Calculated properties

| compound | space group | system | functional | mean absolute value of the on-site magnetic moments mi [μB] | highest absolute value of the atom-resolved magnetic moments mi [μB] |
|---|---|---|---|---|---|
| Al | Fm3̄m, cubic | random distribution of Co on the Al sublattice, defect-to-lattice-site ratio 12.0:100, initial spin moments aligned parallel | GGA-PBEsol | 0.00 | 0.00 |